Simulation summary

[Zn(NH₃)₄]2+ cation in aqueous media, tetrahedral, singlet
functional: ωB97M-V/SMD//B3LYP-D4 with no outer waters
intrinsic atomic orbital charge on Zn: 1.52 e
mean intrinsic atomic orbital charge per ammonia ligand: 0.12 e
intrinsic atomic orbital charge on the most positive H: 0.346 e